Computed values

At the RPBE level, Zr diffusion along the Ir(111)/Ti-terminated TiN(111) coincidence interface (commensurate 16:13 interface supercell, rotated 13.9°, TiN strained 0.8%/0.8%) (remark: the same calculation in r2SCAN missed its lab check; an idealized interface; metastable, as the host can rebuild around the defect) shows a segregation energy referenced to the solute's lowest-energy site in bulk Ir (negative values favor segregation) of 0.00 eV. At the PBEsol + Landauer transport level, Ta at the (114)[1-10] Σ9 STGB of fcc Ir (on Ir sites, solute coverage 0.8 atoms/nm²) (remark: the same calculation in r2SCAN missed its lab check on pure metals' clean boundaries; a lower structure may exist; may not be converged) shows a solute-induced increase in specific grain boundary resistance of 0.035 fΩ m², an ASR (area-specific resistance) of 0.578 fΩ m², a mean electron reflectivity of 54.4 % and an area-normalised Landauer conductance, G/A of 0.9402 ×10¹⁵ S/m².